Crystal & Space group & Case & Theory & Ionization potential [eV] \\
\hline
ordered In$_{0.5}$Ga$_{0.5}$P$_{0.5}$Sb$_{0.5}$(100) slab & Pmm2 & thickness t = 10.5 Å & r2SCAN & 4.62 \\
boron monoselenide & R-3m & 2D form, layer count 1 & rev-vdW-DF2 & 5.96 \\